1. LiSbO3 (R-3c): HSE06+BSE refractive index at 589 nm including excitonic effects 2.047